Simulation summary

Crystal & Case & Method & Remark & Result \\
\hline
amorphous In-Ga-Zn oxide (In:Ga:Zn = 1:3:6) & O atom (bonded to 1 In, 1 Ga and 1 Zn; 2.49 Å from the defect) at interstitial H (charge -1; as H on metal; nearest metals Zn at 1.6 Å, Zn at 1.8 Å, Ga at 2.5 Å, Zn at 3.1 Å and In at 3.2 Å) & r2SCAN meta-GGA & such values missed their lab check; a learned potential made the glass; usually not the lowest form at this charge & ¹⁷O NMR quadrupolar coupling parameter C_Q 5.81 MHz; η$_Q$ 0.80 \\
indium zinc oxide (amorphous, 2 In per 1 Zn) & O atom (bonded to 3 In and 1 Zn at 1.94 to 2.50 Å), no defects, quench #7 & r2SCAN meta-GGA & such values missed their lab check; a learned potential made the glass & ¹⁷O NMR quadrupolar coupling parameter C_Q -2.36 MHz; η$_Q$ 0.58 \\
amorphous phase of In-Ga-Zn-O with 2:1:2 cation stoichiometry & O atom (bonded to 1 In, 2 Ga and 1 Zn; 2.82 Å from the defect) at an O vacancy (charge +2; the missing O was bonded to 2 In and 1 Zn; nearest metals In at 2.3 Å, Zn at 2.6 Å, Zn at 2.8 Å, In at 2.9 Å and Zn at 3.2 Å) & r2SCAN meta-GGA & such values missed their lab check; a learned potential made the glass & ¹⁷O NMR quadrupolar coupling parameter C_Q 2.02 MHz; η$_Q$ 0.79 \\
indium zinc oxide (amorphous, 1 In per 5 Zn) & O atom (bonded to 1 In and 3 Zn; 2.80 Å from the defect) at an O vacancy holding one H (charge +1; as H on metal; the missing O was bonded to 2 In and 1 Zn; nearest metals Zn at 2.0 Å, In at 2.1 Å, In at 2.5 Å, Zn at 2.8 Å and Zn at 3.2 Å) & LAK on r2SCAN geometries & such values missed their lab check; a learned potential made the glass & ¹⁷O NMR quadrupolar coupling parameter C_Q 3.97 MHz \\
indium gallium oxide (amorphous, 3 In per 1 Ga) & O atom (bonded to 3 In and 1 Ga; 4.00 Å from the defect) at interstitial H (charge -1; as H on metal; nearest metals Ga at 1.7 Å, In at 2.3 Å, Ga at 2.9 Å, Ga at 3.2 Å and In at 3.3 Å) & HSE06 on r2SCAN geometries & such values missed their lab check; a learned potential made the glass; usually not the lowest form at this charge & ¹⁷O NMR quadrupolar coupling parameter C_Q -2.65 MHz \\
amorphous InGaZnO4 & O atom (bonded to 2 Ga and 1 Zn; 3.02 Å from the defect) at an O vacancy (charge +2; the missing O was bonded to 1 In, 1 Ga and 2 Zn; nearest metals Zn at 1.9 Å, Ga at 2.0 Å, Zn at 2.4 Å, In at 2.5 Å and Ga at 3.2 Å) & LAK on r2SCAN geometries & such values missed their lab check; a learned potential made the glass & ¹⁷O NMR quadrupolar coupling parameter C_Q 5.86 MHz \\
gallium zinc oxide (amorphous, 1 Ga per 5 Zn) & O atom (bonded to 4 Zn at 1.96 to 2.07 Å), no defects, quench #4 & HSE06 on r2SCAN geometries & such values missed their lab check; a learned potential made the glass & ¹⁷O NMR quadrupolar coupling parameter C_Q 1.84 MHz \\
amorphous In-Ga oxide (In:Ga = 1:2) & O atom (bonded to 1 In and 2 Ga; 2.98 Å from the defect) at an O vacancy (charge 0; the missing O was bonded to 2 In and 1 Ga; nearest metals In at 1.6 Å, Ga at 1.8 Å, In at 2.7 Å, Ga at 3.0 Å and Ga at 3.3 Å) & HSE06 on r2SCAN geometries & such values missed their lab check; a learned potential made the glass & ¹⁷O NMR quadrupolar coupling parameter C_Q 5.75 MHz \\
gallium zinc oxide (amorphous, 1 Ga per 1 Zn) & O atom (bonded to 2 Ga and 1 Zn; 2.92 Å from the defect) at an O vacancy holding one H (charge -1; as H on metal; the missing O was bonded to 2 Ga and 1 Zn; nearest metals Ga at 1.2 Å, Ga at 1.7 Å, Zn at 2.7 Å, Ga at 3.5 Å and Zn at 3.6 Å) & LAK on r2SCAN geometries & such values missed their lab check; a learned potential made the glass; metals trap two of the electrons & ¹⁷O NMR quadrupolar coupling parameter C_Q 4.28 MHz \\
indium gallium oxide (amorphous, 1 In per 5 Ga) & O atom (bonded to 3 Ga; 3.60 Å from the defect) at an O vacancy holding two H (charge 0; as two H on metals; the missing O was bonded to 1 In and 2 Ga; nearest metals Ga at 2.0 Å, In at 2.0 Å, Ga at 2.4 Å, Ga at 3.0 Å and Ga at 3.2 Å) & HSE06 on r2SCAN geometries & such values missed their lab check; a learned potential made the glass & ¹⁷O NMR quadrupolar coupling parameter C_Q 5.78 MHz \\
amorphous In-Ga-Zn oxide (In:Ga:Zn = 3:1:1) & O atom (bonded to 1 In, 1 Ga and 2 Zn; 3.40 Å from the defect) at an O vacancy with one H 2.8 Å away (charge -1; as H on metal; the missing O was bonded to 3 In; the metals nearest to the vacant site are In at 1.6 Å, In at 1.8 Å, In at 2.3 Å, In at 3.2 Å and Ga at 3.6 Å) & r2SCAN meta-GGA & such values missed their lab check; a learned potential made the glass; it may ionize in a larger cell; metals trap two of the electrons, and in HSE06 such forms are almost never as stable as charge +1 & ¹⁷O NMR quadrupolar coupling parameter C_Q 2.32 MHz; η$_Q$ 0.74 \\
amorphous Ga-Zn oxide (Ga:Zn = 1:2) & O atom (of a hydroxyl; neighbours Ga at 1.94 Å (which has 3 O), Ga at 1.99 Å (5 O); H at 0.974 Å; 0.97 Å from the defect) at interstitial H (charge -1; as a hydroxyl; nearest metals Ga at 2.3 Å, Ga at 2.5 Å, Ga at 2.5 Å, Zn at 3.0 Å and Zn at 3.5 Å) & HSE06 on r2SCAN geometries & such values missed their lab check; a learned potential made the glass; metals trap two of the electrons, and in HSE06 such forms are almost never as stable as charge +1 & ¹⁷O NMR quadrupolar coupling parameter C_Q 6.93 MHz; η$_Q$ 0.75 \\